[HSE06] hafnon (HfSiO4), Mo_i (remark: a lower state may be missing; this method missed its lab check on levels): ZPL energy for hole capture by the +1 charge state = 4.16 eV, structural relaxation energy after a defect of charge +1 captures a hole = 0.98 eV, ⟨ħω⟩ (h⁺ capture, initial q = +1) = 74 meV, lower-bound estimate of the Huang–Rhys parameter S for hole trapping in charge state +1 = 13.3, classical NMP hole-capture barrier (initial charge state +1) = 2.57 eV, Eem (radiative h⁺ capture, initial charge +1) = 3.18 eV